According to r²SCAN, Li replacing Ga next to Mn replacing Ga in alpha-GaN (charge -2, Cs symmetry, local vibrational mode: the 3rd highest of 8, in a phonon gap) has a fraction of the mode's kinetic energy localized on the defect's Li atom of 0.48, a proportion of the vibrational mode's kinetic energy carried by an N neighbour 2.01 Å away from the Li of the defect (greater share of 2 such neighbours) of 0.17, a proportion of the vibrational mode's kinetic energy carried by an N neighbour 2.01 Å away from the Li of the defect (lesser share of 2 such neighbours) of 0.11, a mode kinetic energy fraction on N at 2.03 Å from the defect's Li of 0.09 and a vibration angle of the defect's Li atom with respect to the c-axis of 28 °.

According to r²SCAN, B replacing Si next to B replacing Si in zinc-blende SiC (3C polytype, charge 0, Cs symmetry, local vibrational mode: the 2nd highest of 4, mostly of atoms other than the defect's B and B, in a phonon gap) has a greater of the fractional contributions to the mode kinetic energy from the 2 C neighbours 1.71 Å away from the B of the defect of 0.30, a lower of the kinetic energy distribution (KED) fractions for the 2 carbon atoms 1.71 Å from the defect's boron of 0.18, a mode KE fraction on one C (1.97 Å from defect B) of 0.12, a mode KE fraction on one C (1.60 Å from defect B) of 0.03 and a proportion of the vibrational mode's kinetic energy carried by the defect B with the smaller separation from its closest C of 0.03.

According to r²SCAN, Hf replacing Zr next to Si replacing Zr in monoclinic ZrO₂ (P2₁/c) (charge 0, C1 symmetry, local vibrational mode: the highest of 3, mainly a stretch of O-Si) (remark: the structure may be metastable in r2SCAN) has a mode kinetic energy fraction on O at 1.64 Å from the defect's Si of 0.59, a fraction of the mode's kinetic energy localized on the defect's Si atom of 0.31 and a mode kinetic energy fraction on O at 1.66 Å from the defect's Si of 0.02.

According to r²SCAN, Sb on Ge's site next to Si on Ge's site in diamond-cubic Ge (Fd-3m) (at the measured lattice, charge +1, C3v symmetry, local vibrational mode: the 2nd highest of 2, mainly a stretch of Sb-Si) has a fraction of the mode's kinetic energy localized on the defect's Si atom of 0.84, a mode KE fraction on one Sb (2.58 Å from defect Si) of 0.08, a mode KE fraction on one Ge at 2.40 Å from defect Si (max. of 3 values) of 0.02, a kinetic energy fraction of the mode localized on the 2nd largest contributor of the 3 Ge neighbors at 2.40 Å from the defect Si of 0.02, a 3rd largest fractional contribution to the mode kinetic energy among the 3 Ge neighbors 2.40 Å away from the Si of the defect of 0.02 and a tilt of the defect Si atom's oscillation direction away from ⟨111⟩ of 0 °.

At the r²SCAN level, C replacing P next to antisite P on the In sublattice in zinc-blende InP (charge +1, C3v symmetry, local vibrational mode: the 4th highest of 8 found about its light atoms, mostly of atoms other than the defect's P and C, in a phonon gap) (remark: further local modes may be missing) shows a maximum single-atom fractional contribution to the kinetic energy of the mode among the 3 phosphorus atoms 2.33 Å from the defect's phosphorus atom of 0.27, a proportion of the mode's vibrational kinetic energy localised on one P neighbour 2.33 Å from the P of the defect (2nd highest of 3 such neighbours) of 0.23 and a mode kinetic energy fraction on the 3rd largest contributor of the 3 P neighbours 2.33 Å from the defect's P of 0.19.

At the r²SCAN level, B replacing Al next to B replacing Al in wurtzite AlN (P6₃mc) (charge +1, C1 symmetry, local vibrational mode: the 2nd highest of 2) shows a proportion of the vibrational mode's kinetic energy carried by the defect B with the smaller separation from its closest N of 0.59, a KE(N)/KE(mode) for N at 1.53 Å from defect B (maximum over 3 such atoms) of 0.13, a mode kinetic energy fraction on N at 1.53 Å from the defect B atom (2nd highest value among 3 such neighbors) of 0.08, a KE(N)/KE(mode) for N at 1.53 Å from defect B (3rd highest ratio of 3 such atoms) of 0.04 and a polar angle θ of the displacement relative to c (defect B with the smaller minimum B–N distance) of 21 °.

According to r²SCAN, an interstitial H atom next to an interstitial H atom in cubic Y₂O₃ (charge 0, C1 symmetry, local vibrational mode: the highest of 6, mainly a stretch of O-H) (remark: the structure may be metastable in r2SCAN) has a fraction of the mode's kinetic energy on the defect H atom nearest to O of 0.94, a mode kinetic energy fraction on O at 0.98 Å from the defect's H of 0.06 and a tilt of the mode eigenvector away from a ⟨111⟩ direction at the defect H closest to O of 10 °.

According to r²SCAN, C replacing S next to a vacancy on the S sublattice in 2H-MoS₂ (2H polytype, at the measured lattice, charge 0, C3v symmetry, local vibrational mode: the 2nd highest of 2) has a fraction of the mode's kinetic energy localized on the defect's C atom of 0.71, a mode KE fraction on one Mo at 1.96 Å from defect C (max. of 3 values) of 0.07, a kinetic energy fraction of the mode localized on the 2nd largest contributor of the 3 Mo neighbors at 1.96 Å from the defect C of 0.07, a 3rd largest fractional contribution to the mode kinetic energy among the 3 Mo neighbors 1.96 Å away from the C of the defect of 0.07 and a vibration angle of the defect's C atom with respect to the c-axis of 0 °.